DFT results

PBE0-D3(BJ)/SMD//B3LYP-D4 gives the aqueous Ti(OH)3-OTi(OH)3 + HF reaction (Ti–O cleavage, TiO2 cluster model) (no additional explicit waters, 1 M etchant, path with the incoming group binding the metal first) (remark: this method missed its lab check; the change with temperature is unreliable; the metal has fewer neighbors than in many solids, so may react far more easily than its film; the metal may hold too few waters; ωB97M-V's barriers on metals are below measured ones; forms with a further bridge, which can be much lower, were left out) a log10 k (Eyring, per bond, k in s⁻¹, 80 °C, 1 M etchant) of 3.7. PBEsol on HSE06 geometries predicts that lanthanum replacing zirconium paired with tungsten replacing hafnium in ordered Hf0.5Zr0.5O2 (Pc) (polar orthorhombic phase, Hf and Zr in alternate (001) planes, charge 0, spin 1/2, about C1 symmetry, nucleus: Zr with 7 O at 2.03 to 2.26 Å, 3.46 Å from the atom with the most spin) (remark: not checked against measurements) has a CQ(⁹¹Zr) of 23.9 MHz. HSE06 + one-dimensional multiphonon theory predicts that Mg on Ga's site next to a vacancy of Ga in wurtzite GaN (P63mc) (net spin 0 μB at charge 0 and 1 μB at charge -1, in a metastable form at charge -1) (remark: a lower electronic state was found; such values missed their lab check badly, and real capture can be far faster) has a direct multiphonon electron capture cross-section at 300 K, charge state 0 of 4.3e-16 cm², a direct multiphonon electron capture cross-section at 150 K, charge state 0 of 4.8e-16 cm², a direct multiphonon electron capture cross-section at 450 K, charge state 0 of 4.2e-16 cm², an electron capture coefficient Cn at 300 K by direct multiphonon capture, initial charge state 0 of 1.1e-08 cm³/s and a local Arrhenius activation energy of the electron-capture cross-section σn at about 300 K, trap charge 0 before capture of 0.00 eV. r²SCAN+rVV10 predicts that a zero-bias MIM junction of FE Hf0.5Zr0.5O2(001) (Pca2_1) with Mo(110) on both sides (monodomain film of 8 cation planes, chemically ordered, abrupt contacts, mismatch taken up by straining the bcc Mo, cubic fluorite as the zero of P, top interface decorated with 1/2 extra N per cation in the topmost plane) (remark: not checked against measurements; such voltages were far off in lab checks, mostly with the wrong sign) has a built-in voltage Vbi (top minus bottom electron barrier, D = 0) of -0.01 V.